First-principles data

* CH₂C(C)C(C)CH₂O on Ru(0001): rev-vdW-DF2 (remark: this method missed its lab check) formation energy taking CH₄(g), H₂O(g) and H₂(g) as reference states 5.86 eV